compound, space group, system, theory, result
SrAlGaB2O7, "R3, rhombohedral", +3% isotropic strain within the (0001) plane, DFT (PBEsol), lowest optical phonon at the zone centre (negative if imaginary) 42.46 cm⁻¹
TiOsCoGa, "F-43m, cubic", -, AM05, lowest optical phonon at the zone centre (negative if imaginary) 214.1 cm⁻¹
V3C4, Immm, -, r2SCAN meta-GGA, lowest optical phonon at the zone centre (negative if imaginary) -186.4 cm⁻¹
CMo2, "P-3m1, trigonal", "+1.5% equibiaxial strain in (10-10), other strain components zero", r2SCAN meta-GGA, lowest optical phonon at the zone centre (negative if imaginary) 180.9 cm⁻¹
Rb2OsO2F4, "C2/m, monoclinic", +0.75% [010]/[100] shear strain, DFT (PBEsol), lowest optical phonon at the zone centre (negative if imaginary) 62.72 cm⁻¹
CsNaOsO4, "I-4, tetragonal", "-1.5% equibiaxial strain in (100), other strain components zero", r2SCAN meta-GGA, lowest optical phonon at the zone centre (negative if imaginary) 73.64 cm⁻¹; mean electronic relative permittivity 2.499; long-wavelength refractive index (mean over directions) 1.581
Ta4RhCu, Cmmm, -, MACE-MPA-0 (machine-learned potential), lowest optical phonon at the zone centre (negative if imaginary) -58.88 cm⁻¹
NbMo2, "P4/mmm, tetragonal", -, DFT (PBEsol), lowest optical phonon at the zone centre (negative if imaginary) 96.06 cm⁻¹; resistivity from phonons at 300 K (in the basal plane) 4.416 μΩ cm; resistivity from phonons at 300 K (along c) 5.142 μΩ cm; electron-phonon coupling constant λ 0.271; electrons' mean free path at 300 K 16.90 nm
Ba4SbBiO, "I4mm, tetragonal", -, r2SCAN meta-GGA, lowest optical phonon at the zone centre (negative if imaginary) 47.29 cm⁻¹
Hf2CuH2, I4/mmm, -, DFT (PBEsol), lowest optical phonon at the zone centre (negative if imaginary) 97.16 cm⁻¹
Li2TeI6, R-3, -, r2SCAN+D3(BJ), lowest optical phonon at the zone centre (negative if imaginary) 51.85 cm⁻¹
Li4Zr2Se3S3, "Cm, monoclinic", -, DFT (PBEsol), lowest optical phonon at the zone centre (negative if imaginary) 47.64 cm⁻¹